## K2PtBr4 (P4/mmm)
r²SCAN+SOC results
remark: The undoped crystal's own electrons and holes change the coefficient by 10 μV/K or more up to 10¹⁸ per cm³ at 900 K, and the second set's often at heavier doping and lower temperature too. Those values hang on the gap, and on giving electrons and holes the same relaxation time. r2SCAN usually makes a gap too narrow. HSE06 gives these bands a gap of 2.53 eV
undoped carriers of each sign (900 K): 4.6e+16 per cm³

## Cu<sub>2</sub>HgSiTeS<sub>3</sub> (#8)
HSE06+SOC results
undoped carriers of each sign (900 K): 4.1e+16 per cm³

## cubic RuTe<sub>2</sub>
HSE06+SOC results
undoped carriers of each sign (600 K): 8.8e+16 per cm³
undoped carriers of each sign (900 K): 1.8e+18 per cm³

## InAlO<sub>2</sub> (#166)
r²SCAN+SOC results
remark: The undoped crystal's own electrons and holes change the coefficient by 10 μV/K or more up to 10¹⁸ per cm³ at 300 K, up to 10¹⁹ at 600 K and up to 10¹⁹ at 900 K, and the second set's often at heavier doping and lower temperature too. Those values hang on the gap, and on giving electrons and holes the same relaxation time. r2SCAN usually makes a gap too narrow. HSE06 gives these bands a gap of 0.38 eV
undoped carriers of each sign (300 K): 2e+17 per cm³
undoped carriers of each sign (600 K): 4.7e+18 per cm³
undoped carriers of each sign (900 K): 1.7e+19 per cm³

## TbP (#225)
r²SCAN+SOC results
remark: The undoped crystal's own electrons and holes change the coefficient by 10 μV/K or more up to 10²⁰ per cm³ at 300 K, up to 10²¹ at 600 K and up to 10²¹ at 900 K, and the second set's often at heavier doping and lower temperature too. Those values, of which some even have their sign reversed, hang on the overlap, and on giving electrons and holes the same relaxation time. r2SCAN can close a real gap. In the DFT code and without spin-orbit coupling, HSE06 gives these bands no gap
undoped carriers of each sign (300 K): 3e+20 per cm³
undoped carriers of each sign (600 K): 3.2e+20 per cm³
undoped carriers of each sign (900 K): 3.5e+20 per cm³

## AgInTeS (#9)
HSE06+SOC results
undoped carriers of each sign (600 K): 3.3e+14 per cm³
undoped carriers of each sign (900 K): 2.7e+16 per cm³

## HfPtGe (#62)
HSE06+SOC results
undoped carriers of each sign (300 K): 6.2e+19 per cm³
undoped carriers of each sign (600 K): 1e+20 per cm³
undoped carriers of each sign (900 K): 1.8e+20 per cm³

## Cu<sub>2</sub>HgSiSe<sub>4</sub> (#121)
r²SCAN+SOC results
remark: The undoped crystal's own electrons and holes change the coefficient by 10 μV/K or more up to 10¹⁸ per cm³ at 300 K, up to 10¹⁹ at 600 K and up to 10²⁰ at 900 K, and the second set's often at heavier doping and lower temperature too. Those values, of which some even have their sign reversed, hang on the gap, and on giving electrons and holes the same relaxation time. r2SCAN usually makes a gap too narrow. HSE06 gives these bands a gap of 0.88 eV
undoped carriers of each sign (300 K): 7.2e+16 per cm³
undoped carriers of each sign (600 K): 1.8e+18 per cm³
undoped carriers of each sign (900 K): 8.5e+18 per cm³

## Cu<sub>2</sub>TiTe<sub>3</sub> (#12)
HSE06+SOC results
undoped carriers of each sign (300 K): 5.5e+16 per cm³
undoped carriers of each sign (600 K): 3.6e+18 per cm³
undoped carriers of each sign (900 K): 2e+19 per cm³

## SrSnSeS (#25)
HSE06+SOC results
undoped carriers of each sign (300 K): 3.7e+14 per cm³
undoped carriers of each sign (600 K): 1.1e+17 per cm³
undoped carriers of each sign (900 K): 1e+18 per cm³

## CdInSbSe (#160)
HSE06+SOC results
undoped carriers of each sign (300 K): 2.7e+16 per cm³
undoped carriers of each sign (600 K): 6.1e+17 per cm³
undoped carriers of each sign (900 K): 2.5e+18 per cm³

## K<sub>2</sub>GeAs<sub>2</sub> (#72)
r²SCAN+SOC results
remark: The undoped crystal's own electrons and holes change the coefficient by 10 μV/K or more up to 10¹⁸ per cm³ at 900 K, and the second set's often at heavier doping and lower temperature too. Those values hang on the gap, and on giving electrons and holes the same relaxation time. r2SCAN usually makes a gap too narrow. HSE06 gives these bands a gap of 1.58 eV
undoped carriers of each sign (600 K): 4.4e+15 per cm³
undoped carriers of each sign (900 K): 3.5e+17 per cm³

## AgTeO3 (P21/m)
r²SCAN+SOC results
undoped carriers of each sign (900 K): 1.6e+16 per cm³

## orthorhombic Ru<sub>2</sub>Si<sub>3</sub>
HSE06+SOC results
undoped carriers of each sign (600 K): 1.3e+15 per cm³
undoped carriers of each sign (900 K): 8.5e+16 per cm³

## MgOs<sub>3</sub>B<sub>4</sub> (#63)
r²SCAN+SOC results
remark: The undoped crystal's own electrons and holes change the coefficient by 10 μV/K or more up to 10²¹ per cm³ at 300 K, up to 10²¹ at 600 K and up to 10²¹ at 900 K, and the second set's often at heavier doping and lower temperature too. Those values, of which some even have their sign reversed, hang on the overlap, and on giving electrons and holes the same relaxation time. r2SCAN can close a real gap. HSE06 gives these bands no gap
undoped carriers of each sign (300 K): 6.1e+21 per cm³
undoped carriers of each sign (600 K): 6.1e+21 per cm³
undoped carriers of each sign (900 K): 6.2e+21 per cm³

## Ba<sub>5</sub>Ti<sub>2</sub>N<sub>6</sub> (#2)
r²SCAN+SOC results
undoped carriers of each sign (900 K): 5e+15 per cm³

## pyrite-type NiAs<sub>2</sub>
HSE06+SOC results
undoped carriers of each sign (300 K): 6.7e+20 per cm³
undoped carriers of each sign (600 K): 7.4e+20 per cm³
undoped carriers of each sign (900 K): 8.5e+20 per cm³

## SmIrSi<sub>3</sub> (#107)
HSE06 results
undoped carriers of each sign (300 K): 3.4e+21 per cm³
undoped carriers of each sign (600 K): 3.5e+21 per cm³
undoped carriers of each sign (900 K): 3.5e+21 per cm³

## WNiP<sub>2</sub> (#194)
r²SCAN+SOC results
remark: The undoped crystal's own electrons and holes change the coefficient by 10 μV/K or more up to 10²¹ per cm³ at 300 K, up to 10²¹ at 600 K and up to 10²¹ at 900 K, and the second set's often at heavier doping and lower temperature too. Those values, of which some even have their sign reversed, hang on the overlap, and on giving electrons and holes the same relaxation time. r2SCAN can close a real gap. HSE06 gives these bands no gap
undoped carriers of each sign (300 K): 1.8e+21 per cm³
undoped carriers of each sign (600 K): 1.9e+21 per cm³
undoped carriers of each sign (900 K): 2e+21 per cm³

## HgGeSe (P3m1)
r²SCAN+SOC results
remark: The undoped crystal's own electrons and holes change the coefficient by 10 μV/K or more up to 10¹⁹ per cm³ at 300 K, up to 10²⁰ at 600 K and up to 10²⁰ at 900 K, and the second set's often at heavier doping and lower temperature too. Those values, of which some even have their sign reversed, hang on the gap, and on giving electrons and holes the same relaxation time. r2SCAN usually makes a gap too narrow. HSE06 gives these bands a gap of 0.20 eV
undoped carriers of each sign (300 K): 2.2e+18 per cm³
undoped carriers of each sign (600 K): 1.5e+19 per cm³
undoped carriers of each sign (900 K): 3.9e+19 per cm³

## Ba<sub>8</sub>Bi<sub>4</sub>OF<sub>2</sub> (#139)
r²SCAN+SOC results
remark: The undoped crystal's own electrons and holes change the coefficient by 10 μV/K or more up to 10¹⁹ per cm³ at 300 K, up to 10¹⁹ at 600 K and up to 10²⁰ at 900 K, and the second set's often at heavier doping and lower temperature too. Those values hang on the gap, and on giving electrons and holes the same relaxation time. r2SCAN usually makes a gap too narrow. HSE06 gives these bands a gap of 0.38 eV
undoped carriers of each sign (300 K): 4.7e+18 per cm³
undoped carriers of each sign (600 K): 1.6e+19 per cm³
undoped carriers of each sign (900 K): 3.2e+19 per cm³

## IrSbP (#14)
r²SCAN+SOC results
remark: The undoped crystal's own electrons and holes change the coefficient by 10 μV/K or more up to 10¹⁸ per cm³ at 900 K, and the second set's often at heavier doping and lower temperature too. Those values hang on the gap, and on giving electrons and holes the same relaxation time. r2SCAN usually makes a gap too narrow. HSE06 gives these bands a gap of 1.39 eV
undoped carriers of each sign (600 K): 7.6e+15 per cm³
undoped carriers of each sign (900 K): 5e+17 per cm³

## CuCdGaS<sub>3</sub> (#8)
r²SCAN+SOC results
remark: The undoped crystal's own electrons and holes change the coefficient by 10 μV/K or more up to 10¹⁸ per cm³ at 600 K and up to 10¹⁹ at 900 K, and the second set's often at heavier doping and lower temperature too. Those values, of which some even have their sign reversed, hang on the gap, and on giving electrons and holes the same relaxation time. r2SCAN usually makes a gap too narrow. HSE06 gives these bands a gap of 1.42 eV
undoped carriers of each sign (600 K): 1.5e+17 per cm³
undoped carriers of each sign (900 K): 1.7e+18 per cm³

## Zn2In2S5 (P63mc)
HSE06+SOC results
undoped carriers of each sign (600 K): 8.1e+15 per cm³
undoped carriers of each sign (900 K): 2.3e+17 per cm³